Simulation summary

Zr2NbVC2N2 in P2/m, 2 + 2 superlattice; r²SCAN-L (remark: doubtful: it includes the strain energy of another functional's geometry); formation energy per atom: -1.06 eV atom⁻¹
ordered Sn0.5Ge0.5Te, atomically thin sheet; vdW-DF2 (remark: doubtful: it includes the strain energy of another functional's geometry); formation energy per atom: -0.02 eV atom⁻¹
monoclinic MoNi3Cu2Pd2 in Pm, monoclinic, 2/2 superlattice; PET-OMat-S (machine-learned potential); formation energy per atom: 0.07 eV atom⁻¹
trigonal HfNiCuAl in P-3m1, trigonal; HSE; formation energy per atom: -0.50 eV atom⁻¹
orthorhombic Pd4Si in Cmmm, orthorhombic; GGA-PBEsol; formation energy per atom: -0.48 eV atom⁻¹
LaCoGe3 in I4mm; PET-OMat-S (machine-learned potential); formation energy per atom: -0.62 eV atom⁻¹
tetragonal Ba2Mg2BiSbH2 in P4mm, tetragonal, 1/1 superlattice; HSE; formation energy per atom: -0.79 eV atom⁻¹
orthorhombic TiWSi2O8 in Imm2, orthorhombic, 1/1 superlattice; GGA-PBEsol; formation energy per atom: -2.56 eV atom⁻¹
WRe4Al in F-43m; rMS-RPBEl (remark: doubtful: it includes the strain energy of another functional's geometry); formation energy per atom: 0.28 eV atom⁻¹
Ga2S2Te in I41md; AM05; formation energy per atom: -0.61 eV atom⁻¹
Mo2AsP in Pmm2, 1 + 1 superlattice; GGA-PBEsol; formation energy per atom: -0.52 eV atom⁻¹
rhombohedral GeZrO3 in R3m, rhombohedral; r²SCAN; formation energy per atom: -2.66 eV atom⁻¹
tetragonal ordered PtPdSi0.5Ge0.5 in P4/nmm, tetragonal, 2/2 superlattice; r²SCAN; formation energy per atom: -0.56 eV atom⁻¹
tetragonal ordered Cr2Al0.5Ga0.5 in P4/nmm, tetragonal, 2/2 superlattice; r²SCAN; formation energy per atom: 0.08 eV atom⁻¹
rhombohedral Ti2GaZn3 in R-3m, rhombohedral; DFT-LDA (remark: doubtful: it includes the strain energy of another functional's geometry); formation energy per atom: -0.28 eV atom⁻¹
orthorhombic Ti3Ta in Pmmn, orthorhombic; GGA-PBEsol; formation energy per atom: 0.07 eV atom⁻¹